Compound  Case  Theory  Remark  Result
gallium zinc oxide (amorphous, 5 Ga per 1 Zn)  Ga atom (bonded to 4 O; 3.48 Å from the defect) at an O vacancy holding one H (charge -1; as H on metal; the missing O was bonded to 3 Ga; nearest metals Ga at 1.6 Å, Ga at 1.7 Å, Ga at 2.2 Å, Ga at 3.2 Å and Ga at 3.3 Å)  HSE06 on r²SCAN geometries  such values missed their lab check; a learned potential made the glass; metals trap two of the electrons  quadrupole coupling C_Q of ⁷¹Ga 19.1 MHz
amorphous Ga2O3 (a-Ga2O3)  Ga atom (neighbours O at 1.86, 1.87, 1.90, 1.91 and 2.22 Å; nearest metal Ga at 2.86 Å; 3.27 Å from the defect) at an O vacancy (charge +2; the missing O was bonded to 3 Ga; nearest metals Ga at 1.8 Å, Ga at 2.1 Å, Ga at 2.4 Å, Ga at 2.8 Å and Ga at 3.3 Å)  r²SCAN  such values missed their lab check; a learned potential made the glass; the structure isn't a minimum in HSE06; includes a lasting rearrangement of the glass  quadrupole coupling C_Q of ⁷¹Ga 15.3 MHz; field-gradient asymmetry η 0.23
indium gallium oxide (amorphous, 1 In per 5 Ga)  Ga atom (bonded to 4 O; 3.20 Å from the defect) at an O vacancy (charge +2; the missing O was bonded to 3 Ga; nearest metals Ga at 2.1 Å, Ga at 2.5 Å, Ga at 2.8 Å, Ga at 3.1 Å and Ga at 3.2 Å)  LAK on r²SCAN geometries  such values missed their lab check; a learned potential made the glass  quadrupole coupling C_Q of ⁷¹Ga 20.7 MHz
indium gallium oxide (amorphous, 1 In per 2 Ga)  Ga atom (bonded to 5 O; 2.23 Å from the defect) at an O vacancy (charge +2; the missing O was bonded to 1 In and 2 Ga; nearest metals Ga at 2.1 Å, Ga at 2.2 Å, In at 2.9 Å, In at 3.3 Å and Ga at 3.4 Å)  HSE06 on r²SCAN geometries  such values missed their lab check; a learned potential made the glass  quadrupole coupling C_Q of ⁷¹Ga 11.1 MHz